PET-MAD-S 1.6+D3(BJ) (machine-learned potential) run on wurtzite indium phosphide finished: elastic constant C44 = 24.13 GPa, Poisson's ratio (Voigt–Reuss–Hill average) = 0.308, hardness (Vickers, empirical estimate) = 4.462 GPa, longitudinal sound velocity v_l (polycrystalline) = 4.725 km/s, isotropic aggregate V_S = 2.488 km/s, Debye temperature (elastic) = 281.9 K; vs observed: InP (F-43m): Poisson's ratio = 0.36, microindentation hardness = 540 kgf/mm², longitudinal speed of sound = 5.16 km/s; InP (cubic, F-43m): Debye temperature = 420 K (300 K); InP (zincblende, F-43m): transverse speed of sound = 3.103 km/s (300 K, one of two shear modes)
r2SCAN meta-GGA run on Ni2Cu2In3Sn in Pmm2 finished: heat of formation = -0.01 eV atom⁻¹
r2SCAN meta-GGA run on body-centered cubic niobium, at 5 GPa finished: DOS within ~0.2 eV of E_F = 1.410 states/eV per atom, mean carrier speed at the Fermi energy = 6.027 10⁵ m/s
DFT (PBE) run on Hf3GeO8 in P2/m finished: Debye temperature (elastic) = 503.4 K
DFT-LDA run on indium monosulfide, 2D sheet finished: average in-plane Young's modulus of the sheet = 28.96 N/m
DFT (PBEsol) run on VBO3 in R-3c, on the lattice of AlBO3 finished: DOS within ~0.2 eV of E_F = 0.331 states/eV per atom, spin polarization around the Fermi energy = 100 %
SevenNet-0 (machine-learned potential) run on cubic lead titanate finished: lowest optical phonon frequency at Γ (imaginary shown as negative) = -184.5 1/cm
HSE06 hybrid DFT run on zinc-blende AlP in F-43m, +0.8% biaxial strain in the (001) plane finished: calculated band-gap energy = 2.27 eV; vs observed: unstrained AlP (zincblende, F-43m): band gap = 2.42 eV (300 K, indirect)
WC run on Hg3ZnSe2TeS in Pm, +2% biaxial strain in the (001) plane finished: cell volume per atom = 28.4 Å³/atom
DFT (PBEsol) run on ordered W0.6Mo0.4 in C2/m, +0.8% biaxial strain in the (001) plane finished: DOS within ~0.2 eV of E_F = 0.527 states/eV per atom, energy difference ΔE with respect to the unstrained lattice = 3.346 meV/atom, ⟨σ_∥⟩ (tension positive) = 4.321 GPa
DFT (PBE) run on HfTaC2 in P4/mmm finished: length of lattice vector a = 3.225 angstrom, cell length c = 4.539 angstrom, mass per unit volume = 13.48 g/cm^3, mean nearest-neighbour distance = 2.270 angstrom, shortest Ta–X distance (X in the first shell) = 2.270 angstrom, longest Ta–X distance (X = first-shell neighbor) = 2.281 angstrom; vs observed: Ta0.5Hf0.5C (alloy, rock salt, Fm-3m): density = 13.6 g/cm³ (X-ray diffraction)
DFT-LDA run on CuSnF6 in R-3 finished: magnetic moment per atom = 0.12 μB per atom
RPBE run on Na6ZnTl2 in C2/m finished: DOS within ~0.2 eV of E_F = 0.406 states/eV per atom
DFT (PBE) run on RbO3Cl in R3m, +0.8% uniaxial strain along [1-100] finished: energy difference ΔE with respect to the unstrained lattice = 0.086 meV/atom, uniaxial stress (tension positive) = 0.151 GPa
DFT-LDA run on HfZrCl8 in P2 finished: calculated minimum direct band gap = 3.492 eV
PET-MAD-S 1.6+D3(BJ) (machine-learned potential) run on Pb2Cd3S4Se in Imm2, +1.5% biaxial strain in the (001) plane, other dimensions held finished: energy difference ΔE with respect to the unstrained lattice = 3.618 meV/atom, ⟨σ_∥⟩ (tension positive) = 1.292 GPa